First-principles data

transition-state theory on HSE06-D3(BJ)//r2SCAN+rVV10 with a ωB97M-V cluster correction predicts that the etch step (*O)2Si(OH)2 + HCOOH(g) → (*O)Si(OCHO)(OH)2 + *OH (HCOOH breaking the Si-O back bond; once the site has reacted with 1 H2O) on hydroxylated α-cristobalite SiO$_2$(101) (4.9 OH/nm², single silanols) (1.63 nm² slab model) (remark: r2SCAN+rVV10 missed its lab check on barriers) has a log₁₀[r(1 Torr, 250 °C)/s⁻¹] for reaction from the gas phase (r per free site) of -6.2, a log₁₀[r(1 Torr, 600 °C)/s⁻¹] for reaction from the gas phase (r per free site) of -3.5, a decadic logarithm of the barrier-crossing rate constant in s⁻¹ from the adsorbed state at 25 °C of -11.8, a decadic logarithm of the barrier-crossing rate constant in s⁻¹ from the adsorbed state at 250 °C of -1.5 and a decadic logarithm of the barrier-crossing rate constant in s⁻¹ from the adsorbed state at 600 °C of 3.9. transition-state theory on HSE06-D3(BJ)//r2SCAN+rVV10 gives the etch step (*Si)3Si• + BCl3(g) → (*Si)3SiCl + BCl2(g) (the dangling bond taking Cl from BCl3) on Si(111), with one F on each top Si atom (1.15 nm² cell) (remark: this method missed its lab check on barriers; semilocal DFT tends to lower or remove radicals' barriers; the products lie above the transition state) a log10 of the rate of passing over the activation barrier in s⁻¹ per available site, gas reactant at 1 Torr, 25 °C of -12.3, a log10 of the rate of passing over the activation barrier in s⁻¹ per available site, gas reactant at 1 Torr, 250 °C of -6.0, a log10 of the rate of passing over the activation barrier in s⁻¹ per available site, gas reactant at 1 Torr, 600 °C of -2.4, a common logarithm of the elementary-step rate constant in s⁻¹ at 25 °C, referenced to the adsorbed state of -6.8, a common logarithm of the elementary-step rate constant in s⁻¹ at 250 °C, referenced to the adsorbed state of 1.6 and a common logarithm of the elementary-step rate constant in s⁻¹ at 600 °C, referenced to the adsorbed state of 6.1.